DFT results

We ran r2SCAN, of the electrons alone, at long wavelengths on Ga₃O₇P in R3m and found that its refractive index is 1.792 and its birefringence magnitude is 0.014. When thallium bismuth sulfide in R3̄m is calculated with r2SCAN, the net magnetic moment μ is 0.00 μB per atom. When SrUO4 in R-3m is calculated with DD-RSH-CAM with spin-orbit coupling, the theoretical band-gap energy is 4.44 eV. We ran r2SCAN on Sn2TeCl2 in R-3m and found that its ε_elec from r2SCAN is 8.90. We ran r2SCAN on GaGeO₅Y in Pbam and found that its average volume per atom is 10.9 A^3/atom. We ran r2SCAN on half-Heusler LiMgSb in F4̄3m and found that its calculated density is 3.52 g/cm3, its energy relative to competing phases is 215 meV/atom and its E_coh is 2.43 eV per atom. When LiCaSb in Pnma is calculated with r2SCAN, the ε_elec from r2SCAN is 9.02. We ran HSE06 on Cs₂F₆KSc in Fm3̄m and found that its theoretical smallest valence-to-conduction band separation at the same k-point is 9.17 eV.